Computed values

Crystal & Symmetry & Case & Functional & Remark & A$_{iso}$(¹¹⁵In) [MHz] & ¹¹⁵In anisotropic HF coupling A$_{aniso}$ (A∥ = A$_{iso}$ + 2A_aniso) [MHz] \\
\hline
bixbyite indium oxide & Ia$\bar{3}$ & chromium substituting for indium (Cr$_\text{In}$), charge +1, spin 1, on the In site with 6 O at a mean 2.19 Å, about C2 symmetry, nucleus: In with 6 O at 2.11 to 2.26 Å, 3.83 Å from the atom with the most spin, mean of 2 alike & r²SCAN on HSE06 geometries & the isotropic part lacks core polarization & 18.2 & -0.50 \\